Simulation summary

As2NaNi2 in C2/m, no. 12 by r2SCAN => E_form -0.40 eV per atom